Simulation summary

r²SCAN+rVV10 predicts that K2TiS3 in C2/c, no. 15 has an rms vibrational amplitude of potassium along a single axis at T = 0 K of 0.069 Å, an rms vibrational amplitude of titanium along a single axis at T = 0 K of 0.048 Å and an rms vibrational amplitude of sulfur along a single axis at T = 0 K of 0.065 Å.

HSE06 with spin–orbit coupling gives Nb5Ga13 in Cmmm an intrinsic σ/τ along the a axis at 300 K of 180 ×10¹⁸ per Ω m s, an intrinsic σ/τ along the a axis at 600 K of 180 ×10¹⁸ per Ω m s and an intrinsic σ/τ along the a axis at 900 K of 180 ×10¹⁸ per Ω m s.